Crystal	System	Theory	Remark	Result
non-crystalline HfO₂ with 6.7 surface OH groups per square nanometer	reaction O-H* + MoCl5 → O-MoCl4* + HCl at a full inhibitor layer of butanethiol (bound by BuSH + OH* → C4H9S* + H2O; 3.3 per nm²), less one molecule per cell,, 1.19 nm² cell, gas at 10 Pa	transition-state theory on rev-vdW-DF2//r2SCAN+rVV10	not checked against measurements; one patch of a glass that a learned potential made; with estimated vibrations	kB T² d ln k/dT for the reaction from the adsorbed state at 400 °C 0.46 eV
non-crystalline SiO₂ with 4.1 surface OH groups per square nanometer	reaction [C2H3O2]* + Hf(MeCp)2Me2 → Me* + [C2H3O2]Hf(MeCp)2Me (Hf(MeCp)2Me2 = dimethylbis(methylcyclopentadienyl)hafnium) at a full inhibitor layer of acetic acid (bound by AcOH + OH* → C2H3O2* + H2O; 3.4 per nm²), 1.45 nm² cell, gas at 10 Pa	transition-state theory on r2SCAN+rVV10	not checked against measurements; an unconfirmed saddle; one patch of a glass that a learned potential made; the slab has a lower form; with estimated vibrations	kB T² d ln k/dT for the reaction from the adsorbed state at 250 °C 1.47 eV; log10 A (s⁻¹), reaction from the adsorbed state, 250 °C 12.3; log10(k/s⁻¹) from the adsorbed state at 250 °C -1.8; log kb (base 10, backward reaction, s⁻¹) at 250 °C -6.4; log10 γ (γ = reaction probability per collision) at 250 °C -12.9
amorphous Si3N4 with 4.3 NH2 and 4.3 NH per nm²	reaction [C4H7O2]* + Ru(tmm)(CO)3 → [C4H7O2]Ru(tmm)(CO)2* + CO (Ru(tmm)(CO)3 = tricarbonyl(trimethylenemethane)ruthenium) at a full inhibitor layer of butanoic acid (bound by nPrCOOH + NH2* → C4H7O2* + NH3; 4.3 per nm²), 1.16 nm² cell, gas at 10 Pa	transition-state theory on rev-vdW-DF2//r2SCAN+rVV10	not checked against measurements; its edge-sharing tetrahedra may be unusually reactive; one patch of a glass that a learned potential made; the slab has a lower form; with estimated vibrations	kB T² d ln k/dT for the reaction from the adsorbed state at 250 °C 2.38 eV; log10(k/s⁻¹) from the adsorbed state at 250 °C -9.4; log kb (base 10, backward reaction, s⁻¹) at 250 °C 12.3; log10 γ (γ = reaction probability per collision) at 250 °C -23.2
pristine W(110)	reaction Hf(MeCp)2Me(OMe) → Hf(MeCp)2(OMe)* + Me* (Hf(MeCp)2Me(OMe) = methoxo(methyl)bis(methylcyclopentadienyl)hafnium) at a full inhibitor layer of (dimethylamino)trimethylsilane (bound by SiMe3(NMe2) → SiC5H14N* + ½ H2; 2.0 per nm²), less one molecule per cell,, 1.48 nm² cell, gas at 10 Pa	transition-state theory on r2SCAN+rVV10	not checked against measurements; from a constrained structure, not a true saddle; with estimated vibrations	kB T² d ln k/dT for the reaction from the adsorbed state at 250 °C 0.16 eV; log10 A (s⁻¹), reaction from the adsorbed state, 250 °C 13.1; log10(k/s⁻¹) from the adsorbed state at 250 °C 11.5; log kb (base 10, backward reaction, s⁻¹) at 250 °C 8.0; log10 of the forward rate per site in s⁻¹ at 250 °C, ignoring the reverse reaction 4.1
pristine Ru(0001)	reaction MoCp2H2 → C10H11Mo* + H* (by C-H scission; MoCp2H2 = bis(cyclopentadienyl)dihydridomolybdenum), 1.01 nm² cell, gas at 10 Pa	transition-state theory on r2SCAN+rVV10	this method missed its lab check on sticking probabilities; crowded by its periodic images; the adsorbed molecule has a nearly broken bond	kB T² d ln k/dT for the reaction from the adsorbed state at 250 °C 0.76 eV; log10 A (s⁻¹), reaction from the adsorbed state, 250 °C 13.1; log10(k/s⁻¹) from the adsorbed state at 250 °C 5.8
non-crystalline Al₂O₃ with 7.2 surface OH groups per square nanometer	reaction O-H* + MoCp2H2 → O-MoH2(C5H5)* + CpH (MoCp2H2 = bis(cyclopentadienyl)dihydridomolybdenum) at a full inhibitor layer of bis(dimethylamino)dimethylsilane (bound by SiMe2(NMe2)2 + H* → SiC4H12N* + C2H7N; 1.8 per nm²), less one molecule per cell,, 1.11 nm² cell, gas at 10 Pa	transition-state theory on r2SCAN+rVV10	not checked against measurements; one patch of a glass that a learned potential made; the slab has a lower form; with estimated vibrations	kB T² d ln k/dT for the reaction from the adsorbed state at 250 °C 1.87 eV; log10 A (s⁻¹), reaction from the adsorbed state, 250 °C 11.5; log10(k/s⁻¹) from the adsorbed state at 250 °C -6.5; log kb (base 10, backward reaction, s⁻¹) at 250 °C 7.9; log10 γ (γ = reaction probability per collision) at 250 °C -13.9
clean (100)-oriented TiN surface	reaction Ru(chd)(CO)3 → C9H7O3Ru* + H* (by C-H scission, on the surface's metal atoms; Ru(chd)(CO)3 = tricarbonyl(1,3-cyclohexadiene)ruthenium) at a full inhibitor layer of butanal (bound by butanal → C4H7O* + ½ H2; 5.6 per nm²), less one molecule per cell,, 1.78 nm² cell, gas at 10 Pa	transition-state theory on optB88-vdW//r2SCAN+rVV10	not checked against measurements; its electronic state is in doubt; with estimated vibrations	kB T² d ln k/dT for the reaction from the adsorbed state at 250 °C 2.04 eV; log10(k/s⁻¹) from the adsorbed state at 250 °C -7.3; log10 γ (γ = reaction probability per collision) at 250 °C -19.1
pristine Cu(111)	reaction [C2H5O]* + Hf(MeCp)2Me(OMe) → Me* + [C2H5O]Hf(MeCp)2(OMe) (Hf(MeCp)2Me(OMe) = methoxo(methyl)bis(methylcyclopentadienyl)hafnium) at a full inhibitor layer of ethanol (bound by EtOH → C2H5O* + ½ H2; 4.7 per nm²), less one molecule per cell,, 1.48 nm² cell, gas at 10 Pa	transition-state theory on optB88-vdW//r2SCAN+rVV10	not checked against measurements; a higher saddle may lie on the way; an unconfirmed saddle; with estimated vibrations	kB T² d ln k/dT for the reaction from the adsorbed state at 250 °C 1.08 eV; log10(k/s⁻¹) from the adsorbed state at 250 °C 1.1; log kb (base 10, backward reaction, s⁻¹) at 250 °C -2.4; log10 γ (γ = reaction probability per collision) at 250 °C -7.4